{"formula": "isolated Cu adatom on Cu(111) with 0.25 ML of Pd substituted into the surface layer", "xc": "r2SCAN+rVV10", "remark": "not checked against measurements; the added element's arrangement is assumed", "ΔE_hop, easy direction [eV]": 0.186}